Calculated properties

Within RPBE, ruthenium monosilicide [Pm-3m, #221] (under (112)[11-1] shear, all other stress components relaxed) (remark: the same calculation in r2SCAN missed its lab check; in r2SCAN an instability sets in before the peak) is found to have a theoretical shear strength at the first true-stress peak of 16.6 GPa. Within HSE06 on r2SCAN geometries, hafnium oxide [Pca2$_{1}$, #29] (polar orthorhombic cell, lattice parameters b < c < a, shear along [001] on (110), other stresses fully relaxed) (remark: the same calculation in r2SCAN missed its lab check; the functionals may not fail in the same way) is found to have a theoretical shear strength estimated at the r2SCAN peak-stress strain of 6.60 GPa.